Cs2MgFe(CN)6 in Fm-3m
functional: DFT-r2SCAN
rms displacement along one axis at 298 K (Cs): 0.200 Å
rms displacement along one axis at 298 K (Mg): 0.097 Å
rms displacement along one axis at 298 K (Fe): 0.090 Å
rms displacement along one axis at 298 K (C): 0.116 Å
rms displacement along one axis at 298 K (N): 0.156 Å

monoclinic AgAs<sub>3</sub>Ge<sub>2</sub> in Cc
functional: DFT-r2SCAN
vibrational free energy (50 K): 29 meV/atom
vibrational free energy (100 K): 24 meV/atom
vibrational free energy (200 K): 2 meV/atom
vibrational free energy (298 K): -31 meV/atom
vibrational free energy (600 K): -174 meV/atom
vibrational free energy (1000 K): -423 meV/atom

rhombohedral YMg<sub>2</sub>Cr<sub>3</sub>S<sub>8</sub> (yttrium magnesium chromium sulfide) in R-3m
functional: DFT-r2SCAN
highest phonon frequency: 398 cm-1
highest longitudinal phonon frequency at gamma: 392 cm-1
mean phonon frequency: 241 cm-1
Debye temperature of the mean phonon frequency: 462 K
widest phonon gap: 0 cm-1
zero point energy: 44.8 meV/atom

BiCrGeO6 in P42nm, at 600 K
functional: r2SCAN+U
lattice thermal conductivity (a): 6.8 W/(m K)
lattice thermal conductivity (b): 6.8 W/(m K)
lattice thermal conductivity (c): 7.8 W/(m K)